formula & space group & method & result \\
\hline
AgZn$_{5}$ & Amm2 & r²SCAN & silver 4d density of states at the Fermi energy per eV per silver atom 0.027; zinc 3d density of states at the Fermi energy per eV per zinc atom 0.005 \\
La$_{6}$Ge$_{2}$RuS$_{14}$ & P3 & r²SCAN & shear modulus 33.2 GPa; Young modulus 84.7 GPa; Poisson's ratio σ 0.27; crystal density 4.70 g/cc; bulk modulus (K) 62.1 GPa; Ranganathan–Ostoja-Starzewski anisotropy index 0.11 \\
Ga2SnTe & I-42d & r2SCAN+SOC & band gap E$_{g}$ including spin-orbit coupling (r2SCAN) 0.21 eV \\
PaBr4F & I4/m & r2SCAN+rVV10 & electron effective mass along c 34 m_e \\